DFT results

Task: estimate the r²SCAN result for HfPd3 on 4H-SiC(0001).
Answer: interfacial energy per unit area (γ_int) 1.50 J m-2

Task: estimate the r²SCAN result for 6H-SiC(000-1) contacted by VRh3.
Answer: interfacial energy per unit area (γ_int) 0.55 J m-2

Task: estimate the r²SCAN result for Nb3Au on 4H-SiC(000-1).
Answer: interfacial energy per unit area (γ_int) 1.55 J m-2

Q: What does r²SCAN give for SiGe(110) contacted by ZrZn2?
A: The interfacial energy per unit area (γ_int) is 0.17 J m-2.

Task: estimate the r²SCAN result for WSi2 on In2AsP(001).
Answer: interfacial energy per unit area (γ_int) 1.81 J m-2

Q: What does r²SCAN give for Si(110) contacted by Rh2Ge?
A: The interfacial energy per unit area (γ_int) is -1.38 J m-2.

Task: estimate the r²SCAN result for β-Ga2O3(100) contacted by Ta2Ni.
Answer: interfacial energy per unit area (γ_int) 0.21 J m-2

Q: What does r²SCAN give for Hf5Si3 on Si(001), with segregated Y?
A: The interfacial energy per unit area (γ_int) is 0.60 J m-2.

Task: estimate the r²SCAN result for GaSb(100) contacted by HfSi2.
Answer: interfacial energy per unit area (γ_int) 0.74 J m-2

Q: What does r²SCAN give for TiSi2 on N-terminated diamond(001)?
A: The interfacial energy per unit area (γ_int) is 2.12 J m-2.

Task: estimate the r²SCAN result for diamond(111) contacted by MgPd.
Answer: interfacial energy per unit area (γ_int) 3.60 J m-2

Task: estimate the r²SCAN result for Si(100) contacted by Y5Si3, with Er segregated at the interface.
Answer: interfacial energy per unit area (γ_int) 0.16 J m-2